Simulation summary

Calculations on CuHTe (P213) with r²SCAN+rVV10 yield a crystallographic density Dx of 5.12 g/cm3, a signed distance to the hull of all other phases (positive above) of 158 meV atom⁻¹ and an energy of cohesion of 2.88 eV per atom.

Calculations on K2MgS2 (Ibam) with r2SCAN yield a crystallographic density Dx of 2.00 g/cm3, a signed distance to the hull of all other phases (positive above) of -35 meV atom⁻¹ and an energy of cohesion of 3.38 eV per atom.

With r2SCAN, we obtain for Zr8N5 (P-4m2) a crystallographic density Dx of 6.82 g/cm3, a signed distance to the hull of all other phases (positive above) of 31 meV atom⁻¹, an energy of cohesion of 6.87 eV per atom and a D(EF) of 0.44 per eV per atom.

Calculations on VFeRuAl (P4/nmm) with r2SCAN yield a crystallographic density Dx of 7.90 g/cm3, a signed distance to the hull of all other phases (positive above) of 29 meV atom⁻¹ and an energy of cohesion of 5.28 eV per atom.

With r2SCAN, we obtain for Ba2CeCu4O8 (Cmmm) a crystallographic density Dx of 6.48 g/cm3, a signed distance to the hull of all other phases (positive above) of 13 meV atom⁻¹, an energy of cohesion of 5.02 eV per atom and a D(EF) of 0.17 per eV per atom.

When CuFe2O4 (spinel, I41/amd) is measured, the density is 5.35 g/cm³ (slow-cooled). With r2SCAN, we obtain for CuFe2O4 (P4122) a crystallographic density Dx of 5.44 g/cm3, a signed distance to the hull of all other phases (positive above) of 32 meV atom⁻¹ and an energy of cohesion of 4.91 eV per atom.

Calculations on Pb15RhS32 (I4) with HSE06 yield a crystallographic density Dx of 6.16 g/cm3 and a signed distance to the hull of all other phases (positive above) of 86 meV atom⁻¹.

Calculations on monoclinic VTe2 (C2/m) with r²SCAN+rVV10 yield a crystallographic density Dx of 6.53 g/cm3, a signed distance to the hull of all other phases (positive above) of 93 meV atom⁻¹, an energy of cohesion of 3.77 eV per atom and a D(EF) of 0.53 per eV per atom.

With r²SCAN+rVV10, we obtain for GeSiSe4 (I-4) a crystallographic density Dx of 4.38 g/cm3, a signed distance to the hull of all other phases (positive above) of -2 meV atom⁻¹ and an energy of cohesion of 3.69 eV per atom.

With r2SCAN, we obtain for TiGa2Al2 (Cmcm) a crystallographic density Dx of 5.08 g/cm3, a signed distance to the hull of all other phases (positive above) of 99 meV atom⁻¹, an energy of cohesion of 3.76 eV per atom and a D(EF) of 0.38 per eV per atom.

Calculations on Zr3TiO (Pm-3m) with r²SCAN+rVV10 yield a crystallographic density Dx of 6.30 g/cm3, a signed distance to the hull of all other phases (positive above) of 77 meV atom⁻¹, an energy of cohesion of 6.33 eV per atom and a D(EF) of 0.79 per eV per atom.

Calculations on Ni4Al2Ti9O25 (P21/m) with r2SCAN yield a crystallographic density Dx of 4.22 g/cm3, a signed distance to the hull of all other phases (positive above) of 30 meV atom⁻¹ and an energy of cohesion of 6.34 eV per atom.

As measured, AlPO4 (berlinite, P3121) has a density of 2.618 g/cm³ (calculated from X-ray cell). With r²SCAN+rVV10, we obtain for AlPO4 (P-1) (no spin) a crystallographic density Dx of 2.44 g/cm3 and an energy of cohesion of 5.96 eV per atom.

With r²SCAN+rVV10, we obtain for Ba3HgTe2Se2 (C2/m) a crystallographic density Dx of 5.72 g/cm3 and an energy of cohesion of 3.92 eV per atom.

With r²SCAN+rVV10, we obtain for SrMgS2 (R-3m) a crystallographic density Dx of 3.31 g/cm3, a signed distance to the hull of all other phases (positive above) of 75 meV atom⁻¹ and an energy of cohesion of 4.50 eV per atom.

Calculations on NaNi2ScO6 (C2/m) with r²SCAN+U+rVV10 yield a crystallographic density Dx of 3.88 g/cm3 and a signed distance to the hull of all other phases (positive above) of 127 meV atom⁻¹.

Calculations on MgInGaTe4 (I-4) with r²SCAN+rVV10 yield a crystallographic density Dx of 5.12 g/cm3, a signed distance to the hull of all other phases (positive above) of -1 meV atom⁻¹ and an energy of cohesion of 3.09 eV per atom.

When Ag2O (Pn-3m) is measured, the density is 7.143 g/cm³ (cubic, 289.8 K) and the cohesive energy is 849.32 kJ/mol, or 2.9342 eV per atom (enthalpy of atomisation at 298 K). Calculations on cubic Ag2O (Pn-3m) with r2SCAN yield a crystallographic density Dx of 7.15 g/cm3, a signed distance to the hull of all other phases (positive above) of -10 meV atom⁻¹ and an energy of cohesion of 3.01 eV per atom.

In the lab, SnSb (B1, Fm-3m) shows a density of 6.94 g/cm³. Calculations on SnSb (Cmcm) with r²SCAN+rVV10 yield a crystallographic density Dx of 6.70 g/cm3, an energy of cohesion of 3.07 eV per atom and a D(EF) of 0.387 per eV per atom.

With r2SCAN, we obtain for Li17Zr9N17 (R3m) a crystallographic density Dx of 4.30 g/cm3, a signed distance to the hull of all other phases (positive above) of 45 meV atom⁻¹ and an energy of cohesion of 4.97 eV per atom.

With r2SCAN, we obtain for Hf8Ge4Si6SbTe (Amm2) a crystallographic density Dx of 9.79 g/cm3, a signed distance to the hull of all other phases (positive above) of 37 meV atom⁻¹, an energy of cohesion of 5.63 eV per atom and a D(EF) of 0.28 per eV per atom.

Calculations on Co21Cu6Al25Ge2 (Pmmm) with r2SCAN yield a crystallographic density Dx of 6.37 g/cm3, a signed distance to the hull of all other phases (positive above) of 30 meV atom⁻¹, an energy of cohesion of 4.51 eV per atom and a D(EF) of 0.30 per eV per atom.

Calculations on Zn12As7Te2 (P1) with r2SCAN yield a crystallographic density Dx of 5.61 g/cm3, a signed distance to the hull of all other phases (positive above) of 28 meV atom⁻¹, an energy of cohesion of 2.27 eV per atom and a D(EF) of 0.17 per eV per atom.

Calculations on RbLiSe (P4/nmm) with r²SCAN+rVV10 yield a crystallographic density Dx of 3.65 g/cm3, a signed distance to the hull of all other phases (positive above) of -52 meV atom⁻¹ and an energy of cohesion of 3.11 eV per atom.

With r²SCAN+U, we obtain for Sr7PbCu16O24 (Pmmm) a crystallographic density Dx of 5.78 g/cm3 and a signed distance to the hull of all other phases (positive above) of 23 meV atom⁻¹.

Calculations on pyrochlore Lu2Ge2O7 with r2SCAN yield a crystallographic density Dx of 8.53 g/cm3, a signed distance to the hull of all other phases (positive above) of -41 meV atom⁻¹ and an energy of cohesion of 6.14 eV per atom.

With r²SCAN+rVV10, we obtain for ScSb3Te6 (R-3m) a crystallographic density Dx of 6.03 g/cm3, a signed distance to the hull of all other phases (positive above) of 8 meV atom⁻¹ and an energy of cohesion of 3.21 eV per atom.

Calculations on BaPt5Si (P4/mmm) with r2SCAN yield a crystallographic density Dx of 15.04 g/cm3, a signed distance to the hull of all other phases (positive above) of 334 meV atom⁻¹, an energy of cohesion of 5.42 eV per atom and a D(EF) of 0.36 per eV per atom.

With r2SCAN, we obtain for CsTaF6 (R-3) a crystallographic density Dx of 4.90 g/cm3 and a signed distance to the hull of all other phases (positive above) of -65 meV atom⁻¹.

Calculations on LiSn2As2 (R-3m) with r²SCAN+rVV10 yield a crystallographic density Dx of 5.63 g/cm3, a signed distance to the hull of all other phases (positive above) of 5 meV atom⁻¹, an energy of cohesion of 3.24 eV per atom and a D(EF) of 0.31 per eV per atom.

With r²SCAN+rVV10, we obtain for LiMg6GaTe8 (F-43m) a crystallographic density Dx of 3.98 g/cm3, a signed distance to the hull of all other phases (positive above) of 37 meV atom⁻¹ and an energy of cohesion of 3.14 eV per atom.

Calculations on Ca2PbZrO6 (P-1) with r2SCAN yield a crystallographic density Dx of 5.60 g/cm3, a signed distance to the hull of all other phases (positive above) of 26 meV atom⁻¹ and an energy of cohesion of 5.73 eV per atom.